DFT results

r²SCAN+rVV10 predicts that polar orthorhombic (Pca21) Hf0.5Zr0.5O2 with Mg on 6.25% of the cation sites and compensating vacancies on 3.12% of the O sites (clamped to the polar phase's (111) plane at -2% biaxial strain, in its own lowest orientation, one quasi-random Hf15Zr15Mg2O62 cell) (remark: not checked against measurements) has a film energy relative to the polar orthorhombic phase (Pca2_1) film of 0.0 meV per formula unit.
PBEsol ΔSCF on r²SCAN+rVV10 geometries gives a C atom (bonded to H and 2 C; one of 5 alike) of intact adsorbed PhSH on hydroxylated monoclinic HfO2(-111), with 2.3 terminal OH and 2.3 bridging OH per nm² (coverage 0.76 per nm²) (remark: not checked against measurements) a core-level C 1s binding-energy shift (relative to C bonded to H and 2 C in gaseous PhSH, a mean over 5 such atoms) of -0.59 eV.
RPBE//r²SCAN+rVV10 predicts that the ligand transfer F* + B(OCH3)3 → OCH3* + BF(OCH3)2, which hands OCH3 to a top Si atom (originally bonded to 3 O and 1 F) on α-cristobalite SiO2(101) with 4.9 F per nm² (1.63 nm² cell) (remark: not checked against measurements) has an E_ads of the reactant prior to reaction (more negative = stronger binding) of 0.46 eV, a ΔE (separated reactants → separated products) of 0.19 eV, a ΔE_rxn (separated reactants → adsorbed products, before desorption) of 0.44 eV and an energy change on desorption of the gaseous product of -0.26 eV.
rev-vdW-DF2 with spin-orbit coupling gives a bilayer of boron phosphide on MoSSe (S-Mo-Se from the bottom) in AbA Ca stacking (bottom-up stacking notation, uppercase anions, strained into a commensurate 1×1 cell) (remark: not checked against measurements) a valence band edge E_v(K) relative to the vacuum above the top surface of -5.143 eV, a layer 1 contribution to the VBM (layers counted from the bottom) of 79 %, a layer 2 contribution to the VBM (layers counted from the bottom) of 21 %, an E_C(K) − E_vac,top of -4.390 eV, a CBM weight on layer 1 from the bottom of 7 % and a CBM weight on layer 2 from the bottom of 93 %.
HSE06-D3(BJ) on r²SCAN+rVV10 geometries predicts that one F atom on free-standing monolayer 1H-WSe2 with one Se vacancy in the upper face (where it lands from below) has a total spin magnetic moment of 1 μ_B and a calculated electronic bandgap at the Gamma point (periodic sheet, 80 atoms) of 1.01 eV.
LAK on r²SCAN geometries gives bulk GaN (P63mc) in which titanium occupies 2.78% of the gallium positions (impurity density 1.2×10²¹ cm⁻³) (neutral dopant array, unrelaxed cell (undoped r2SCAN lattice), site symmetry m, SOC off) (remark: not checked against measurements; another form is close in energy, and other methods may prefer it; dopant states pin the Fermi level, so the carrier count is an estimate) a spin magnetic moment per dopant atom of 0.94 μ_B, a magnetic moment of the titanium atom of 0.80 μ_B and a moment carried by the atoms neighbouring titanium of -0.04 μ_B.
detailed balance with unit sticking on optB88-vdW//rev-vdW-DF2 predicts that Al(Me-amd)(CH3)2 adsorbed on Ru(10-11) (Me-amd: N,N'-dimethylacetamidinate) (remark: the same calculation in rev-vdW-DF2 missed its lab check on binding energies; some starts fell apart, so it may be short-lived) has a log10 of the thermal desorption rate constant k_des in s⁻¹ at 200 °C of -9.0 and a log10 of the thermal desorption rate constant k_des in s⁻¹ at 400 °C of 0.3.
LAK on r²SCAN geometries predicts that an O atom (bonded to 1 In and 2 Ga; 2.64 Å from the defect) at interstitial H (charge -1; as H on metal; nearest metals In at 1.8 Å, Ga at 2.1 Å, In at 2.7 Å, In at 2.9 Å and In at 3.3 Å) in amorphous In-Ga oxide (In:Ga = 3:1) (remark: such values missed their lab check; a learned potential made the glass; usually not the lowest form at this charge) has an oxygen-17 quadrupolar coupling C_Q of 5.68 MHz.
HSE06 (partly with r²SCAN force constants) + T-matrix and Boltzmann transport predicts that a Br-on-O substitution in indium gallium zinc oxide (space group #160) (ordered cell, site: O (nearest neighbors 1 Ga, 3 Zn), charge state: +1, defect conc.: 1e20 cm^-3, carrier scattering excluded, directional avg.) (remark: the same calculation in r2SCAN missed its lab check on dopants that give free carriers; the real, disordered material conducts heat much less well) has a lattice thermal conductivity κ_L at 300 K in the mass-only approximation for defect scattering of 22.7 W/(m·K).
optB88-vdW//rev-vdW-DF2 predicts that CHC adsorbed on Mo/Si-terminated tetragonal MoSi2(110) (remark: the same calculation in rev-vdW-DF2 missed its lab check) has a formation energy w.r.t. CH4(g) + H2(g) of 2.74 eV.
PBEsol predicts that the band of the C-H stretch of CH3 bonded to N (the lower in wavenumber of 2 such; 3 modes per cell) at the reacting site after the step Hf(NMe2)4 → Hf(NMe2)3* + NMe2* on clean Ir(111) surface (1.0 nm² supercell) (remark: not checked against measurements; the product may have lower forms) has an IR intensity per cell with the field normal to the surface of 1.0 km/mol.
BEEF-vdW on rev-vdW-DF2 geometries predicts that an ordered monolayer of the carboxylic acid C11H5F17O2 (R-COOH → RCOO* + ½ H2, R = 1H,1H,2H,2H-perfluorodecyl) on bare Au(111) (remark: this kind of calculation missed its lab check; without the herringbone reconstruction) has a coverage Γ of lowest E per molecule (tested at 2.29, 2.75 and 3.43) of 3.43 molecules/nm².
HISS gives a C-on-Al substitution in wurtzite aluminum nitride (spin state with total moment 1 μB for defect charge -2 and 0 μB for defect charge -3, metastable form of the defect at charge -3) (remark: it has rearranged away from the named sites; one charge is never the lowest (negative U); one vibration describes it poorly; such barriers missed their lab check, and real ones can be far lower) a classical electron trapping barrier from configuration-coordinate potential energy curves, defect charge -2 before capture of 0.90 eV, a Marcus barrier height for electron trapping at the defect with charge -2 of 0.08 eV and a nonradiative hole capture barrier in the Marcus approximation, charge state -3 before capture of 2.11 eV.
r²SCAN+rVV10 gives a surface W atom (bonded to 2 O, H and 10 W; 1.2 Å below the adsorbate-free surface's top heavy atom; one of 2 alike) beside the adsorbed product of the step H2 → H* + H* (H2 dissociates at a bond to H) on O-covered W(110) (0.50 ML, threefold sites, 2×1) (coverage = 0.88/nm2) (remark: the product may have lower forms) a minimum W–O bond length of 2.03 Å, a longest W–O bond length of 2.09 Å, a d(W–H) of 2.11 Å, a min. W-W bond distance of 2.66 Å and a largest bond length d(W–W) of 3.21 Å.
r²SCAN+rVV10 gives a P monomer on the bare TiN(111) surface with Ti termination (remark: not checked against measurements; the program warned about an electronic state; the slab's magnetism may be an artefact) an adatom adsorption energy, E_ads = E(slab+atom) − E(slab) − E(atom) of -5.843 eV.
r²SCAN+rVV10 predicts that layered hexagonal phase of GaN containing magnesium at 8.33% and zirconium at 8.33% of the cation sites, constrained to stay flat (film constrained in plane to the (0001) net of the wurtzite phase, equibiaxial strain +2%, alloy modeled by one Ga40Mg4Zr4N48 SQS) (remark: not checked against measurements) has an a-axis lattice parameter of 3.297 Å and a lattice constant c of 4.804 Å.
LAK on r²SCAN geometries predicts that an O atom (bonded to 3 Ga and 1 Zn; to 2 Ga and 1 Zn without the defect; 2.79 Å from the defect) at an O vacancy holding one H (charge -1; as H on metal; the missing O was bonded to 3 Ga; nearest metals Ga at 1.2 Å, Ga at 1.8 Å, Ga at 2.8 Å, Ga at 2.9 Å and Zn at 3.5 Å) in amorphous Ga-Zn mixed oxide with a molar Ga-to-Zn ratio of 2:1 (remark: such values missed their lab check; a learned potential made the glass; metals trap two of the electrons) has an oxygen-17 quadrupolar coupling C_Q of -1.25 MHz.
harmonic transition-state theory on rev-vdW-DF2 predicts that the reaction Ru(C6H6)(chd)* → Ru(cyclo[CH2CHCHCHCHCH])(C6H6)* + H* on Al/Ru-terminated RuAl(110) (chd: 1,3-cyclohexadiene) (remark: this method missed its lab check on barriers; the barrier may be too low, as DFT didn't follow the whole path) has a log10 k_f(200 °C) in s⁻¹ of 7.5, a log10 k_f(300 °C) in s⁻¹ of 8.4, a log10 k_f(400 °C) in s⁻¹ of 9.0 and a log10 γ at 300 °C, γ = reaction probability per gas-surface collision of -0.1.
r2SCAN gives diffusion of the pair of substitutional Ni and a vacancy on Ti sites along the (131) twin boundary in C54 TiSi2 (with a the shortest axis and c the longest) (remark: not checked against measurements; a path might leave an antisite behind; a lower path may exist) a migration energy along [10-1] of 3.60 eV, an in-plane diffusion barrier normal to [10-1] of 4.13 eV, a minimum migration barrier over directions, relative to the bulk value of -0.42 eV and a migration barrier in the easiest direction minus the bulk's, plus the segregation energy of -1.94 eV.
LDA predicts that polar orthorhombic HfO2 (space group Pca2_1) with compensating V_O on 1.56% of O sites and La on 6.25% of cation sites, the dopants filling adjacent cation planes normal to the b axis in turn (free of stress, Hf30La2O63 per cell, coherent 180° polarization switching through the tetragonal (t) phase) (remark: not checked against measurements; the tetragonal structure is distorted) has an energy offset of the reversed-polarization state from the starting state, without dopant migration of 24.9 meV per formula unit and a half of the polarisation reversal 2P_s along the c-axis of 51.0 μC/cm2.
one-shot HSE06 on r²SCAN+rVV10 orbitals and geometries gives a Pca2_1 Hf0.5Zr0.5O2 (010) slab in vacuum (6 cation layers) (polar axis c, Hf and Zr in alternate planes, 2×1 cell, bare, doped with 1 Sr for Hf and 1 O vacancy per 53 Å² cell, dopants in the outermost cation layer) (remark: not checked against measurements) a ΔE_sol (host + rock-salt SrO → doped host + monoclinic HfO2) of -1.118 eV per Sr.
PBEsol predicts that an individual Ni adatom on Rh(111) at +3% (tensile) in-plane biaxial strain has a nearest Rh neighbor distance in the transition-state geometry of the most favorable hop of 2.29 Å, a perpendicular height at the transition state for the most favourable hop, referenced to the clean surface's highest atom of 1.71 Å, a Bader charge in the transition state (TS) of the easiest hop of 0.15 e and a magnitude of the adatom's Hirshfeld spin moment at the transition state of the lowest-barrier hop of 0.53 μ_B.
r²SCAN ΔSCF on r²SCAN+rVV10 geometries predicts that a surface Zr atom (bonded to 6 O and H; 1.3 Å below the adsorbate-free surface's top heavy atom) beside intact adsorbed trisilylamine on bare monoclinic ZrO2(-111) (coverage 0.75 per nm²) (remark: its lab check passed, but had no case like this; its calibration, in a metal, may not carry over; at best metastable, as a reacted form is lower; less sure for a transition metal in a compound) has a BE(Zr 3d5/2) relative to E_vac of the surface prior to adsorption (single-line experimental calibration) of 186.68 eV.
DD-PBE0 on HSE06 geometries predicts that an Y–Y defect pair (Y_Zr–Y_Zr) in HZO (space group #7) (polar orthorhombic phase, Hf and Zr in alternate (001) planes, charge -1, spin 1/2, about C1 symmetry, nucleus: Y with 8 O at 2.15 to 3.05 Å, part of the defect, 2.4 Å from the atom with the most spin) (remark: this charge is never the stable one; the isotropic part lacks core polarization) has a ⁸⁹Y Fermi contact coupling a_iso of 1.06 MHz and a ⁸⁹Y dipolar hyperfine coupling constant T (A∥ = A_iso + 2T) of -0.60 MHz.
HISS predicts that interstitial H in non-crystalline In-Zn oxide of metal ratio In:Zn = 5:1 (E_F at CBM, ½H2 as reference state, 174-atom structure no. 7) (remark: a learned potential made the glass; the activation energy is too high, to judge by measurements) has a formation energy of the most stable site plus percolation barrier for migration, charge +1 of -0.01 eV.
r²SCAN on r²SCAN+rVV10 geometries gives a Br atom (bonded to Hf; one of 4 alike) of intact adsorbed HfBr4 on (0001) face of beta-Si3N4 with surface densities of 6.0 nm⁻² F and 6.0 nm⁻² NH (coverage = 0.67/nm2) a net Bader charge of the bromine atom in the ground state of -0.53 e, a q_Bader(Br) with the core hole (hole charge included) of 0.14 e, an increase in the adsorbate's Bader electron population with the core hole (an overestimate of the charge transfer) of 0.06 and an initial-state ΔBE(Br 3d5/2) range across like atoms (max − min) of 0.23 eV.
ωB97M-V//ωB97X-D3(BJ) predicts that the gas-phase dissociation BMe2(OPh) → BMe(OPh) + CH3 (remark: not checked against measurements) has a BDE(0 K) of 4.53 eV.
RPBE-D3(0) on r²SCAN+rVV10 geometries predicts that a lone F atom on free-standing monolayer h-BN with one B vacancy whose 3 bordering atoms are exchanged for O (remark: r2SCAN+rVV10 missed the one such barrier measured; bonds of the sheet break open; partly strain, at r2SCAN+rVV10's lattice constant) has a penetration barrier through the sheet from the landing site of 1.68 eV, an E(TS) − E(sheet) − E(free atom) for passage through the sheet of -0.20 eV, an energy of the penetration transition state referenced to ½ F2 of 0.77 eV and a saddle-point energy for passage through the sheet, relative to the pristine-sheet adatom of 1.59 eV.
HISS gives P on S's site in zinc-blende ZnS (space group F-43m) (net spin 0 μB at charge +3 and 1 μB at charge +2) (remark: it has rearranged away from the named sites; a lower electronic state was found; one charge is never the lowest (negative U); such values missed their lab check) a vertical luminescence energy for conduction-band electron capture, initial defect charge +3 of 1.14 eV and a vertical excitation energy from the VBM to the defect level, initial charge state +3 of 2.79 eV.
HSE06 gives a N–Ti defect pair (N_C–Ti_Si) in 4H-silicon carbide (space group #186) (lowest-energy configuration for each charge state) (remark: not checked against measurements) a change in defect formation energy at -1.5% volumetric strain under hydrostatic deformation, charge state 0 of 89 meV, a change in defect formation energy at +1.5% volumetric strain under hydrostatic deformation, charge state 0 of -88 meV, a change in defect formation energy at -2% biaxial strain in the (001) plane for charge state 0 of 344 meV, a change in defect formation energy at +2% biaxial strain in the (001) plane for charge state 0 of -362 meV, a ΔE_form (-1% strain, uniaxial stress ∥ [100], q = 0, most stable orientation) of 51 meV and a ΔE_form (+1% strain, uniaxial stress ∥ [100], q = 0, most stable orientation) of -86 meV.
PBE0-D3(BJ) on r²SCAN+rVV10 geometries predicts that the reaction Si-O + CH3OH → Si-OCH3 + H-O of one molecule with one Si-O bond in amorphous organosilica (SiCOH) with a quarter of its siloxane linkages replaced by Si-CH2-Si (represented by Si32C16O48H32) (one bond selected for low E_TS, r = 1.63 Å, CN(attacked Si) = 4 O, CN(leaving O) = 2 Si, θ(Si–O–Si) = 134°) (remark: not checked against measurements; the glass is a bond-switching model) has a ΔE(free molecule + empty glass → pre-reaction complex) of -0.49 eV.
LDA gives Hf0.5Zr0.5O2 + 6.25 at.% La + 6.25 at.% Ta (cation basis), orthorhombic Pbca, antipolar (on a (001) polar-phase template at +2% epitaxial strain, in its own energetically favored orientation, one Hf14Zr14La2Ta2O64 quasirandom configuration) (remark: not checked against measurements) a film energy relative to the polar orthorhombic phase (Pca2_1) film of -20.2 meV per formula unit.